First-principles data

[rev-vdW-DF2] amorphous InGaZnO₄ with 6.9 OH/nm², band of the O-H stretch of hydrogen-bonded OH bonded to Ga and In (one mode per cell) at the reacting site before the step O-H* + AlMe3 → O-AlMe2* + CH4, 1.2 nm² per periodic cell (remark: one small patch, and a learned potential made the glass): mean length of the stretching bonds = 0.995 Å